At the HSE06 level, LiTlBa2Mg4Cr2O8(PO4)4 in R3 shows a calculated least direct gap of 4.13 eV and a calculated band gap with spin-orbit coupling of 4.06 eV.